Simulation summary

In4GaAs2N3 (No. 12) by DFT-PBEsol (remark: doubtful: the cell and its end members may not have kept one structure) => In4GaN5–In4GaAs5 mixing energy (I4/m endmembers as reference) 186.0 meV per atom
In4GaAs3N2 (No. 12) by DFT (r2SCAN) (remark: doubtful: the cell and its end members may not have kept one structure) => In4GaN5–In4GaAs5 mixing energy (I4/m endmembers as reference) 201.0 meV per atom